First-principles data

Cl substituting for Al at the Σ3 (111)[1-10] symmetric tilt grain boundary in CsCl-type IrAl, one solute atom per 0.62 nm² by PBEsol (remark: not checked against measurements) => energy of the solute at its most stable segregation site minus that on a substitutional site in bulk IrAl -1.39 eV